Q: What does GGA-PBE give for NiZnSe2 (R-3m, No. 166) ((0001)-plane biaxial strain: -2.4%)?
A: The density of states within about 0.2 eV of the Fermi energy is 0.576 states/eV per atom, the ⟨vF⟩ is 5.192 10⁵ m/s, the strain energy per atom is 8.346 meV per atom and the average in-plane stress (tensile positive) is -3.332 GPa.

Task: estimate the PBEsol+U result for GdYSb2 (R-3m, No. 166) (remark: doubtful).
Answer: density of states within about 0.2 eV of the Fermi energy 0.155 states/eV per atom and spin polarization near EF 6.66 %

Task: estimate the GGA-PBEsol result for V4CN3 (Cmmm).
Answer: density of states within about 0.2 eV of the Fermi energy 0.716 states/eV per atom

Task: estimate the revTPSS result for cubic perovskite SrNbO3 (Pm-3m, No. 221) (uniaxial strain ∥ [001]: +1%) (remark: doubtful).
Answer: density of states within about 0.2 eV of the Fermi energy 0.236 states/eV per atom

Q: What does GGA-PBE give for NiAs-type manganese monotelluride (+1% uniaxial deformation along [1-100], cell otherwise fixed) (remark: doubtful)?
A: The density of states within about 0.2 eV of the Fermi energy is 0.154 states/eV per atom.

Task: estimate the DFT-LDA result for rock-salt tantalum(IV) carbide (+2.25% (110) biaxial strain, out-of-plane dimension fixed).
Answer: density of states within about 0.2 eV of the Fermi energy 0.329 states/eV per atom and ⟨vF⟩ 9.122 10⁵ m/s

Q: What does GGA-PBEsol give for CeY (R-3m, No. 166)?
A: The density of states within about 0.2 eV of the Fermi energy is 3.080 states/eV per atom, the ⟨vF⟩ is 1.647 10⁵ m/s, the spin polarization near EF is 40.19 % and the maximum local spin moment is 0.673 μ_B.

Q: What does revPBE give for CuS (P42/mmc) (+3% biaxial strain in the (001) plane, other dimensions held)?
A: The density of states within about 0.2 eV of the Fermi energy is 0.442 states/eV per atom, the ⟨vF⟩ is 5.617 10⁵ m/s, the strain energy per atom is 13.24 meV per atom and the average in-plane stress (tensile positive) is 3.417 GPa.

Task: estimate the GGA-PBE result for IrRh2 (P-3m1) (-2.4% biaxial strain in the (0001) plane).
Answer: density of states within about 0.2 eV of the Fermi energy 1.166 states/eV per atom, strain energy per atom 35.45 meV per atom and average in-plane stress (tensile positive) -17.77 GPa

Q: What does DFT-LDA give for Pd5CoSi2Ge (Amm2, No. 38) (uniaxial strain ∥ [100]: -2%)?
A: The density of states within about 0.2 eV of the Fermi energy is 0.446 states/eV per atom.

Q: What does PBE+D3(BJ) give for WVS2Se2 (P-6m2, No. 187)?
A: The density of states within about 0.2 eV of the Fermi energy is 0.423 states/eV per atom, the spin polarization near EF is -43.50 % and the maximum local spin moment is 0.669 μ_B.

Q: What does r²SCAN give for AuAlBr4 (R-3m)?
A: The density of states within about 0.2 eV of the Fermi energy is 0.842 states/eV per atom.

Task: estimate the RPBE result for Li2ScTa (Pmm2, No. 25).
Answer: density of states within about 0.2 eV of the Fermi energy 0.765 states/eV per atom and ⟨vF⟩ 3.185 10⁵ m/s

Task: estimate the MS2 result for Pt2Mo-type VNi2 (Immm) (-1.5% biaxial strain in the (100) plane, other dimensions held) (remark: doubtful: the average over energy may be far from the value at the Fermi level itself, and can even change the other way).
Answer: density of states within about 0.2 eV of the Fermi energy 0.831 states/eV per atom

Q: What does GGA-PBEsol give for Pt2SbAs (P-6m2, No. 187) ((0001)-plane biaxial strain: -2%) (remark: doubtful: the average over energy may be far from the value at the Fermi level itself, and can even change the other way)?
A: The density of states within about 0.2 eV of the Fermi energy is 0.502 states/eV per atom.

Task: estimate the SCAN result for TmNi2Si2 (I4/mmm, No. 139) (remark: doubtful).
Answer: density of states within about 0.2 eV of the Fermi energy 1.198 states/eV per atom and spin polarization near EF -46.56 %

Q: What does GGA-PBE give for Na2InSn (P63/mmc)?
A: The density of states within about 0.2 eV of the Fermi energy is 0.510 states/eV per atom.

Q: What does r²SCAN give for Ru2AsS (Pmm2, No. 25) (under 10 GPa pressure)?
A: The density of states within about 0.2 eV of the Fermi energy is 0.470 states/eV per atom and the ⟨vF⟩ is 4.075 10⁵ m/s.

Q: What does r²SCAN give for Li4Au2GaPb (R3m)?
A: The density of states within about 0.2 eV of the Fermi energy is 0.278 states/eV per atom.

Q: What does GGA-PBE give for simple cubic elemental silicon?
A: The density of states within about 0.2 eV of the Fermi energy is 0.435 states/eV per atom and the ⟨vF⟩ is 13.24 10⁵ m/s.

Experimentally, PdFe (CuAu type, P4/mmm) has an ordered moment of 2.9 μB (for Fe, ordered state).
Task: estimate the SCAN result for PdFe (P-6m2).
Answer: density of states within about 0.2 eV of the Fermi energy 0.959 states/eV per atom, ⟨vF⟩ 3.350 10⁵ m/s, spin polarization near EF -74.29 % and maximum local spin moment 3.054 μ_B

Q: What does GGA-PBEsol give for Re3Fe3Pt2 (Amm2, No. 38) (uniaxial strain ∥ [001]: -4.5%)?
A: The density of states within about 0.2 eV of the Fermi energy is 0.771 states/eV per atom, the spin polarization near EF is 38.48 %, the maximum local spin moment is 1.846 μ_B, the strain energy per atom is 36.09 meV per atom and the tension-positive uniaxial stress is -19.45 GPa.

Q: What does GGA-PBE give for Ag3Zn3Ga2 (Pmm2, No. 25)?
A: The density of states within about 0.2 eV of the Fermi energy is 0.231 states/eV per atom.

Task: estimate the revPBE result for PdAuSn2 (P-3m1) (+1.5% uniaxial strain along [0001]).
Answer: density of states within about 0.2 eV of the Fermi energy 0.365 states/eV per atom and ⟨vF⟩ 9.297 10⁵ m/s

Q: What does DFT-LDA give for AlCu (R-3m)?
A: The density of states within about 0.2 eV of the Fermi energy is 0.303 states/eV per atom and the ⟨vF⟩ is 9.751 10⁵ m/s.

Task: estimate the GGA-PBEsol result for GaAlTe3 (C2/m, No. 12) (remark: doubtful).
Answer: density of states within about 0.2 eV of the Fermi energy 0.116 states/eV per atom

Task: estimate the GGA-PBE result for ScPt3B (Pm-3m, No. 221) (remark: doubtful: the average over energy may be far from the value at the Fermi level itself, and can even change the other way).
Answer: density of states within about 0.2 eV of the Fermi energy 0.666 states/eV per atom

Task: estimate the rVV10 result for SbNbSe4 (P-6m2, No. 187).
Answer: density of states within about 0.2 eV of the Fermi energy 0.828 states/eV per atom, polycrystalline shear modulus in the Voigt-Reuss-Hill approximation 9.26 GPa, VRH Young's modulus 25.70 GPa, C11 94.13 GPa, C12 37.31 GPa and C13 18.60 GPa

Q: What does DFT-LDA give for SbTaBi2I2 (P-6m2)?
A: The density of states within about 0.2 eV of the Fermi energy is 0.711 states/eV per atom.

Task: estimate the BLYP result for BaCuAs (P63/mmc, No. 194) (under 1 GPa pressure).
Answer: density of states within about 0.2 eV of the Fermi energy 0.101 states/eV per atom

Task: estimate the GGA-PBE result for HfTiN (Cmmm, No. 65).
Answer: density of states within about 0.2 eV of the Fermi energy 0.469 states/eV per atom

Q: What does DFT-LDA give for Lu2RuFeSi2 (P-4m2)?
A: The density of states within about 0.2 eV of the Fermi energy is 0.731 states/eV per atom.